First-principles data

Calculations on Bi$_{3}$Sc$_{4}$Te (Cmmm) with r2SCAN yield a highest phonon energy of 28 meV.
Calculations on ZrNi$_{2}$Sb (P6$_{3}$/mmc) with r2SCAN yield a highest phonon energy of 30 meV.
With PBEsol + SOC, we obtain for YAu (Cmcm) a highest phonon energy of 20 meV.
Calculations on WN (Cm) with r2SCAN yield a highest phonon energy of 89 meV.
With r2SCAN, we obtain for Pt$_{2}$YB (P6$_{2}$22) a highest phonon energy of 87 meV.
With PBEsol, we obtain for Co$_{4}$Sc$_{5}$Si$_{10}$ (P4/mbm) a highest phonon energy of 62 meV.
With r2SCAN, we obtain for InAu$_{2}$Y$_{2}$ (P4/mbm) a highest phonon energy of 22 meV.
Calculations on holes in InCd$_{2}$AgS$_{4}$ (I-42m) with PBEsol on HSE06 bands + SOC yield a highest phonon energy of 41 meV.